Simulation summary

| Formula | Case | Method | Remark | Stable charge across the gap of amorphous In2O3 [e] |
|---|---|---|---|---|
| an O vacancy near the interface of amorphous HfO2 on amorphous In2O3 | 0.0 Å into the amorphous HfO2 from interface 1, at a site bonded to 3 Hf + 1 In | HSE06 | one site in one model; shallow levels aren't counted; a lower structure may be missing | 2 |